Computed values

Task: estimate the DFT (r2SCAN) result for the (100) surface of Ba1 La1 Mg1 O6 Ru1 (I-4, #82) (half a layer of O termination above half a layer of O and BaLaMgRuO2, from the bulk band edges).
Answer: ionization energy 5.55 eV

Q: What does r2SCAN with HSE06 band edges give for Sr on the Ag site (Sr_Ag) in stannite-type silver zinc tin sulfide (under the most favorable growth conditions for the defect)?
A: The formation energy with Fermi level at valence band top (charge +1) is 0.45 eV, the formation energy with Fermi level at valence band top (charge 0) is 1.76 eV and the formation energy with Fermi level at valence band top (charge -1) is 3.14 eV.

Task: estimate the hybrid DFT (HSE06) result for a Hf–C defect pair (Hf_Si–C_Si) in low quartz (silica) (remark: C_Si–Hf_Si can rearrange into a lower defect).
Answer: metastable transition level above valence band (0/-1) 6.93 eV and metastable transition level below conduction band (0/-1) 0.86 eV

Q: What does hybrid DFT (HSE06) give for an Y–La defect pair (Y_Al–La_Al) in alpha-alumina?
A: The binding energy (positive if they attract) (La_Al(+1) + Y_Al(+1) → La_Al–Y_Al(+2)) is 0.37 eV, the binding energy (positive if they attract) (La_Al(+1) + Y_Al(0) → La_Al–Y_Al(+1)) is 0.33 eV, the binding energy (positive if they attract) (La_Al(0) + Y_Al(0) → La_Al–Y_Al(0)) is 0.16 eV and the binding energy (positive if they attract) (La_Al(0) + Y_Al(0) + e⁻ → La_Al–Y_Al(-1)) is 0.34 eV.